Simulation summary

| Formula | Symmetry | System | Theory | Remark | Result |
|---|---|---|---|---|---|
| outward diffusion of H at the TiN(100) surface | - | 7 H adatoms per cell (9.8 nm⁻²), the most weakly bound one resurfacing from its preferred site at most 2.15 Å deep to its preferred surface site while the rest remain adsorbed | r2SCAN+rVV10 on rescaled rev-vdW-DF2 geometries | not checked against measurements; metastable, as a structure with two adatoms bonded lies lower; the saddle leads to a state with another adatom moved; not the effective barrier, as the route passes a lower minimum that would trap the atom | energy of the saddle point relative to the starting site, without zero-point energy 0.84 eV |
| amorphous In-Ga mixed oxide with a molar In-to-Ga ratio of 1:1 | - | O atom (bonded to 3 Ga; 2.24 Å from the defect) at interstitial H (charge -1; as a hydroxyl; nearest metals Ga at 2.3 Å, Ga at 2.6 Å, In at 2.6 Å, In at 2.9 Å and Ga at 3.1 Å) | LAK on r2SCAN geometries | such values missed their lab check; a learned potential made the glass; metals trap two of the electrons, and in HSE06 such forms are almost never as stable as charge +1; includes a lasting rearrangement of the glass | ¹⁷O QCC (C_Q) 5.97 MHz |
| oxygen interstitial close to the amorphous HfO2/amorphous InGaZnO4 interface | - | 1.1 Å into the amorphous InGaZnO4 from interface 1, bonded to 1 Hf + 1 O + 1 Zn at charge +2, bonded to 2 In + 1 Zn at charge -2, Fermi level at the VBM of amorphous InGaZnO4, against O2 molecules | r²SCAN | one site in one model; the defect moves or rebonds away from this site; not checked against measurements | E_form(q = 0) 0.64 eV |
| an O vacancy near the interface of amorphous SiO2 on monolayer MoS2 | - | 4.0 Å into the amorphous SiO2 from interface 2, at a site bonded to 2 Si | HSE06+D3(BJ) | one site in one model | M_tot (spin) for charge state +1 1 μ_B; shortest distance between Si atoms on opposite sides of the vacancy, charge state +1 4.20 Å; largest Hirshfeld-projected spin on any one atom, an Si atom, charge state +1 0.71 μ_B |
| H-Si(111) surface | - | reaction SnCl2(g) + H* → SnHCl2* (insertion in a surface bond) at a surface Si atom, 1.15 nm² surface cell | transition-state theory on HSE06-D3(BJ)//r2SCAN+rVV10 with a ωB97M-V cluster correction | not checked against measurements | decadic logarithm of the rate of passage over the barrier (s⁻¹ per empty site) starting from gas at 1 Torr and 400 °C -6.8; decadic logarithm of the rate of passage over the barrier (s⁻¹ per empty site) starting from gas at 1 Torr and 600 °C -4.9; decadic logarithm of the rate of passage over the barrier (s⁻¹ per empty site) starting from gas at 1 Torr and 800 °C -3.6; decadic logarithm of the rate of passage over the barrier (s⁻¹ per empty site) starting from gas at 1 Torr and 1000 °C -2.7; log_10 k(400 °C) for barrier crossing by the adsorbed reactant (k in s⁻¹) 0.6; log_10 k(600 °C) for barrier crossing by the adsorbed reactant (k in s⁻¹) 3.3 |
| (01-12) surface of α-AlF3 at its hexacoordinate site | - | ligand transfer F* + Ga(NMe2)3 → NMe2* + GaF(NMe2)2, which hands NMe2 to a top Al atom (originally bonded to 6 F), surface unit cell of 1.92 nm² | r2SCAN+rVV10 | - | zero-point vibrational energy correction to the adsorption energy before reaction 0.11 eV; ZPVE correction to ΔE_rxn (separated products relative to separated reactants) 0.05 eV |
| interstitial H in amorphous Sn-Zn-O with an Sn/Zn atomic ratio of 1/2 | - | defect charge -1, OH group bound through O to two Zn (2.04, 2.20 Å) and one Sn (2.14 Å), next-nearest O at 1.66 Å from H | r²SCAN | a learned potential made the glass; this method's wavenumbers just missed their lab check | harmonic O–H stretch wavenumber 3154 cm^-1; oxygen–hydrogen bond length 0.996 Å; net atomic charge of H from Bader analysis 0.63 e |
| TiSi2 | Fddd | randomly distributed substitutional Zn on Si sites, Si-site fraction 9%, overall site fraction 6.2/100 | LDA on PBEsol geometries | - | DOS at EF 0.50 states/(eV atom) |
| Ru(10-10) with a terrace F coverage of 1.1 nm⁻² | - | etch step *RuF4 + *F → RuF5(g) (the Ru is an adatom, and takes F from the terrace), surface unit cell of 0.92 nm² | rev-vdW-DF2//r2SCAN+rVV10 | not checked against measurements; its electronic state is in doubt; other bonds change too; r2SCAN+rVV10's magnetism here may be an artefact; the open-shell product is less sure | ΔE to the separated products 6.06 eV; E_des(product) 6.04 eV; energy to desorb the gaseous product from its lowest-energy adsorbed form found 5.71 eV |
| near-interface O_As in an Al2O3/In0.5Ga0.5As(001) stack with an As-terminated In0.5Ga0.5As surface | - | depth 7.3 Å into In0.5Ga0.5As from interface 1 (top As-terminated In0.5Ga0.5As(001)/Al2O3 interface), bonded to 2 Ga and 2 In | HSE | one site in one model; one charge is only metastable; this method missed its lab check | vertical transition level relative to the valence band maximum of In0.5Ga0.5As, q = 0 → +1 0.33 eV; reorganization energy in the final charge state, q = 0 → +1 0.51 eV; configuration-coordinate difference ΔQ between the +1 and 0 charge states 5.3 amu^½ Å |
| (Sr, Nb) co-doped monoclinic ZrO2 (P21/c) with 3.12% Sr and 6.25% Nb on the cation sites | - | cell and ions relaxed to zero stress, single Zr29Nb2SrO64 SQS cell | HSE06 on r2SCAN+rVV10 geometries | not checked against measurements | E_HOMO − E_HOMO(polar Pca2_1 phase), anion-aligned -0.03 eV; anion-aligned conduction band edge, with the polar Pca21 phase's conduction band edge as zero -0.02 eV |
| gaseous MgC4H10O, the monomer of Mg4(OiPr)4(Me)4 | - | from the crystal with space group P2/c, Z = 2 per primitive cell | rev-vdW-DF2 | - | net dipole moment 0.48 D |
| TaN | P-6m2 | Mg on Ta's site | r²SCAN | not checked against measurements | dissolution energy of Mg with elemental bulk Mg and Ta as reference states 2.48 eV |
| beta-Ga2O3 | C2/m | substitutional Cd on the Ga site (CdGa), charge 0, spin 1/2, on the Ga site with 6 O at a mean 2.00 Å, about C1 symmetry, nucleus: Cd with 6 O at 2.11 to 2.26 Å, part of the defect, 2.17 Å from the atom with the most spin | r2SCAN on HSE06 geometries | - | net unpaired spin inside the atomic Voronoi polyhedron 0.108 electrons |
| perovskite SrTiO3 with 1 Ca for Sr and 1 Zr for Ti in 8 formula units | - | one quasi-random cell, stress-free, space group P1 | r2SCAN+rVV10 | not checked against measurements | average Zr–ligand bond length 2.062 Å; d_min of Zr bonds 2.039 Å; effective coordination number of Zr 6; maximum atomic displacement of Zr relative to its ideal position 0.05 Å; maximum atomic displacement of O relative to its ideal position 0.46 Å |
| HfO2/SiO2 on Si0.75Ge0.25(001) strained to Si | - | Si vacancy with added H (charge 0; spin moment 1 μB; 2.7 Å into the Si0.75Ge0.25 from the Si0.75Ge0.25/SiO2 interface at the channel's upper face; nearest its centre are H at 0.6 Å, Si at 2.0 Å and Si at 2.2 Å) in a stack | PBEsol on HSE06 geometries | atoms' shifts narrowly missed their lab check; one small model of the interface; the alloy is an ordered stand-in | defect-induced Ge 2p BE shift in the initial-state approximation (one atom, 4.3 Å from the defect center) -0.13 eV; defect-induced O 1s BE shift in the initial-state approximation (one atom, 4.3 Å from the defect center) -0.03 eV; defect-induced Si 2p BE shift in the initial-state approximation (one atom, 4.4 Å from the defect center) -0.05 eV; defect-induced Si 2p BE shift in the initial-state approximation (one atom, 4.5 Å from the defect center) -0.09 eV; defect-induced O 1s BE shift in the initial-state approximation (one atom, 4.5 Å from the defect center) -0.05 eV |
| MgO | - | complex formed by substitutional B on the Mg site and substitutional N on the O site (BMg–NO), charge +1, spin 1/2, about Cs symmetry, nucleus: O with 6 Mg at 2.08 to 2.18 Å, 2.93 Å from the atom with the most spin, mean of 2 alike | HSE | this charge is never the stable one | a_iso(¹⁷O) -7.91 MHz; ¹⁷O anisotropic HFCC A_aniso (A∥ = A_iso + 2A_aniso) -7.85 MHz; CQ(¹⁷O) -0.85 MHz; electric field gradient asymmetry parameter 0.53; net unpaired spin inside the atomic Voronoi polyhedron 0.044 electrons; local s-channel spin population (PAW-sphere projection) 0.001 electrons |
| a shorted capacitor of tetragonal (P4mm) KNbO3 (001) between Ru-ended RuAl(001) electrodes | - | 16 cation planes thick, ending in NbO2 below and KO above, CsCl-type RuAl strained to fit the film, abrupt single-domain model, polarized away from the top interface, planes counted from the interface that the polarization points away from | r2SCAN+rVV10 | not checked against measurements; the electrode is strained by up to 5.8% | plane-resolved DOS at E = EF in cation plane no. 13 0.0016 per eV per cation; plane-resolved DOS at E = EF in cation plane no. 14 0.13 per eV per cation; plane-resolved DOS at E = EF in cation plane no. 15 0.0090 per eV per cation; plane-resolved DOS at E = EF in cation plane no. 16 0.14 per eV per cation |
| amorphous Ga-Zn mixed oxide with a molar Ga-to-Zn ratio of 5:1 | - | Ga atom (bonded to 5 O; 3.57 Å from the defect) at two interstitial H from a split H2 (charge 0; as one H on metal and a hydroxyl; the metals nearest to either H are Ga at 1.6 Å, Ga at 2.4 Å, Ga at 2.5 Å, Zn at 2.8 Å and Ga at 3.0 Å) | r²SCAN | such values missed their lab check; a learned potential made the glass; the sign means little, as η is near 1 | ⁷¹Ga QCC (C_Q) 13.9 MHz; quadrupolar asymmetry parameter ηQ 0.92 |
| [GeCl2(OH)]⁻ in aqueous solution | - | TPY-3 geometry, singlet spin state | B3LYP-D4/C-PCM with no outer waters | - | interatomic distance between bonded germanium and chlorine atoms 2.402 Å; Ge–O(hydroxo) bond length 1.869 Å |
| A-type La2O3 | - | O interstitial (O_i), spin-polarized, total moment 1 μB at charge state +1 and 0 μB at charge state 0 | r²SCAN | one charge is never the lowest (negative U); one charge would lose its carrier to a band; the host also self-traps holes; from an extrapolated curve; such barriers missed their lab check, and real ones can be far lower | hole capture barrier Eb (classical, CCD, initial charge state q = 0) 0.17 eV; Marcus barrier for valence-band hole capture by the 0 charge state 0.18 eV |
| cyclo[CCCH2CH2CCHCH2CH2]_ads → cyclo[CCCH2CH2CCCH2CH2]_ads + H_ads at the iridium (100) surface | - | - | RPBE//rev-vdW-DF2 | not checked against measurements | reaction energy relative to isolated adsorbed species, without coadsorbate interactions -0.44 eV |
| wurtzite Al0.67Sc0.33N(0001) film sandwiched between two Mo(110) electrodes under short-circuit boundary conditions | - | 8 cation planes thick, ordered alloy with zigzag chains of the rarer cation, bcc Mo strained to fit the film, single domain, with Mg in place of all the outermost cations at its top interface, polarized toward the top interface | spin-polarized r2SCAN+rVV10 on geometries relaxed without spin | the same calculation in HSE06 missed its lab check; an interface reacted | electron barrier height for polarization directed away from the interface 0.80 eV; electron Schottky barrier height with polarization pointing toward the interface 1.04 eV; Φp (P pointing away from the interface) 2.38 eV; p-type Schottky barrier with polarisation pointing towards the interface 2.14 eV |
| Ni3Si | Pm-3m | Cr diffusion via vacancies, substitutional on the Ni site, paired with a Ni vacancy, chemical potentials limited by the elemental phases or spontaneous vacancy formation, competing compounds neglected | PBEsol on r2SCAN geometries | the same calculation in r2SCAN missed its lab check; an upper bound; diffusion in real samples may be far faster | diffusion activation energy at the equilibrium vacancy concentration under Ni-rich conditions 2.73 eV; diffusion activation energy at the equilibrium vacancy concentration under Si-rich conditions 2.03 eV |